DFT results

According to r2SCAN, Y<sub>2</sub>ScZn (P4mm, tetragonal) has a plasma frequency of 2.17 eV, a rms Fermi velocity of 2.32 ×10⁵ m/s, a resistivity times mean free path of 25.7 ×10⁻¹⁶ Ω m², a lowest plasma frequency of 1.31 eV, a highest plasma frequency of 2.49 eV and a resistivity times mean free path along best axis of 19.7 ×10⁻¹⁶ Ω m².
At the r2SCAN level, Ti<sub>6</sub>NiC<sub>4</sub> (Cmcm, orthorhombic) shows a plasma frequency of 2.80 eV, a rms Fermi velocity of 3.32 ×10⁵ m/s, a resistivity times mean free path of 22.3 ×10⁻¹⁶ Ω m², a lowest plasma frequency of 1.58 eV, a highest plasma frequency of 3.87 eV and a resistivity times mean free path along best axis of 11.9 ×10⁻¹⁶ Ω m².